With r2SCAN+rVV10, we obtain for a neutral Be vacancy in CuBe2GaTe4 (space group I-42m) (Be-rich) a formation enthalpy of 1.44 eV.
Calculations on the neutral yttrium vacancy (VY) in orthorhombic Y3Co2Ge3 (space group Cmcm) (4c site (0, 0.14, 0.25), under Y-rich conditions) with DFT-r2SCAN yield a formation enthalpy of 3.14 eV.